{"compound": "M-yttrium orthotantalate", "system": "(010) surface", "method": "r2SCAN meta-GGA", "valence band maximum below the vacuum level [eV]": 7.88}